DFT results

[r²SCAN] Cu self-adatom on fcc Cu(210), non-reconstructed surface (remark: not checked against measurements; this ideal face wouldn't be stable in equilibrium): Vineyard attempt frequency across [001] = 25 THz, magnitude of the imaginary mode frequency at the saddle point for the hop across [001] = 1.9 THz
[PBEsol ΔSCF on r²SCAN+rVV10 geometries] bare CoSi2(111), ending in a Si-Co-Si trilayer, surface Si atom (bonded to 3 Co and 3 Si, and to C of the adsorbate; level with the adsorbate-free surface's top heavy atom) beside reacted ZnEt2 (split into C2H5Zn (on Co and Si) and C2H5 (on Si)), coverage 0.91 per nm² (remark: its lab check passed, but had no case like this; other products may be lower): Si 2p3/2 binding energy (referenced to the Fermi level, calibrated to one measured line) = 99.14 eV, ΔE_B(Si 2p3/2) relative to the substrate line = -0.43 eV
[PBE0-D3(BJ)/SMD//B3LYP-D4 with 12 explicit outer waters] the aqueous half-reaction [MoOF(OH)3]⁻ + H2O + e⁻ ⇌ [MoF(OH)5]²⁻ (remark: the method's mean absolute error on like measurements is 0.19 V): E°_red (vs. SHE) = -0.85 V
[PBEsol ΔSCF on r²SCAN+rVV10 geometries] Si(100)-(2×1):H,NH2 with one of each on every dimer and all NH2 along the same edge of the row, Cl atom (bonded to Mo; one of 2 alike) of intact adsorbed MoO2Cl2, areal coverage of 0.85 per square nanometer (remark: its lab check passed, but had no case like this; at best metastable, as a reacted form is lower): binding energy E_b of the chlorine 2p3/2 level with respect to the vacuum level of the surface without adsorbates (calibrated to one measured line) = 202.56 eV